At the r2SCAN ΔSCF on r2SCAN+rVV10 geometries level, a Cl atom (bonded to Mo; one of 2 alike) of intact adsorbed MoO2Cl2 on Si(100)-(2×1), with one OH and one H on each dimer, and every OH on the same side of the row (coverage 0.85 per nm²) (remark: not checked against measurements; at best metastable, as a reacted form is lower) shows a Cl 2p3/2 initial-state shift vs. Mo-bound Cl in MoO2Cl2(g) of -1.18 eV.
According to r2SCAN ΔSCF on r2SCAN+rVV10 geometries, a Cl atom (bonded to Ta) of intact adsorbed TaCl5 on clean C54-TiSi2(001) (adsorbed at a surface density of 0.64 × 10¹⁴ per cm²) (remark: not checked against measurements; the thin slab distorts; the surface is metastable, as it has a lower form; at best metastable, as a reacted form is lower) has an initial-state part of the Cl 2p3/2 shift (relative to Cl bonded to Ta in gaseous TaCl5, 2.27 Å from its heavy neighbour, after adding the adsorbate-free surface's work function) of -3.33 eV.